Simulation summary

| Formula | System | Theory | Remark | log10 uptake-rate ratio, Cu(111) over Si3N4, at 150 °C (lower bound) | log10 uptake-rate ratio, Cu(111) over Si3N4, at 250 °C (lower bound) | log10 uptake-rate ratio, Cu(111) over Si3N4, at 350 °C (lower bound) | Upper bound for the uptake rate on Cu(111) relative to that on Si3N4, as log10, at 150 °C | Upper bound for the uptake rate on Cu(111) relative to that on Si3N4, as log10, at 250 °C | Upper bound for the uptake rate on Cu(111) relative to that on Si3N4, as log10, at 350 °C |
|---|---|---|---|---|---|---|---|---|---|
| bare Cu(111) versus amorphous Si3N4 with 4.3 NH2 and 4.3 NH per nm² | initial uptake of trimethylaluminium with no inhibitor, precursor at 10 Pa | transition-state theory on rev-vdW-DF2//r2SCAN+rVV10 (no better than guessing on published processes) | this method missed its lab check on sticking probabilities; first steps on ideal surfaces, not a film's selectivity; one patch of a glass that a learned potential made; the limits are for a further step that takes 1 s or no time; the slab has a lower form; this approach missed its lab check on selectivity; uptake on Cu(111) may be too high | -7.0 | -5.4 | -4.3 | 0.6 | 1.5 | 1.9 |